Calculated properties

NbGaF6 (space group P312), neutral O interstitial, 24-atom cell, from the pure elements | SevenNet-0 (machine-learned potential) | ΔEf -2.48 eV
Ta4Cr3 (space group No. 191), neutral Vac_Ta (14-fold site), in the chromium-rich limit, using a cell of 28 atoms | DFT-PBEsol | ΔEf 3.16 eV
CdSn7O8 (space group No. 25), neutral Vac_O (site 2 of 5), 32-site supercell, all Δμ = 0 relative to the elemental phases | rVV10 | ΔEf 2.74 eV
SrPt4Ga2 (space group No. 136), neutral B_i, 28-site supercell, all Δμ = 0 relative to the elemental phases | DFT-PBEsol | ΔEf 0.89 eV
SnSiGe2 (space group No. 6), neutral Ge_Sn (next to 3 Ge and 1 Sn), 32-site supercell, all Δμ = 0 relative to the elemental phases | PET-MAD-S 1.6 (machine-learned potential) | ΔEf -0.11 eV
YRh2As2 (space group No. 129), neutral Vac_Y, 30-site supercell, all Δμ = 0 relative to the elemental phases | DFT-PBEsol | ΔEf 4.10 eV
Ca2Rh3Zn (space group No. 166), neutral Vac_Zn, 24-site supercell, all Δμ = 0 relative to the elemental phases | r2SCAN+D3(BJ)-ATM | ΔEf 2.47 eV
CsPb2F5 (space group I4/mmm), neutral O interstitial, 32-atom cell, from the pure elements | BLYP (remark: doubtful: it includes the strain energy of another functional's geometry) | ΔEf 2.27 eV